{"compound": "Ta4N3", "space_group": "I4/mmm", "system": "interstitial C, under 1 bar each of CH4 and H2, if no compound forms", "method": "RPBE on rescaled r2SCAN geometries", "remark": "not checked against measurements", "log10 of the solubility in C atoms per host atom (100 °C)": -5.1}
{"compound": "RhSi", "space_group": "Pnma", "system": "interstitial C, under 1 bar each of CH4 and H2, if no compound forms", "method": "PBEsol on rescaled r2SCAN geometries", "remark": "not checked against measurements", "log10 of the solubility in C atoms per host atom (100 °C)": -52.4, "log10 of the solubility in C atoms per host atom (400 °C)": -26.7, "log10 of the solubility in C atoms per host atom (800 °C)": -14.6}
{"compound": "dipalladium silicide", "space_group": "P-62m", "system": "point defect C_i, CH4 and H2 partial pressures of 1 bar each, compound formation neglected", "method": "PBEsol on rescaled r2SCAN geometries", "remark": "not checked against measurements", "log10 of the solubility in C atoms per host atom (100 °C)": -42.4, "log10 of the solubility in C atoms per host atom (400 °C)": -21.4, "log10 of the solubility in C atoms per host atom (800 °C)": -11.4}
{"compound": "N6Ta5", "space_group": "P63/mcm", "system": "point defect C_i, kick-out configuration with C on the N site, in equilibrium with 1 bar CH4 and 1 bar H2, provided no compound precipitates", "method": "RPBE on rescaled r2SCAN geometries", "remark": "not checked against measurements; the real crystal is probably full of vacancies, unlike this ideal one", "log10 of the solubility in C atoms per host atom (100 °C)": -59.2, "log10 of the solubility in C atoms per host atom (400 °C)": -30.7, "log10 of the solubility in C atoms per host atom (800 °C)": -17.3}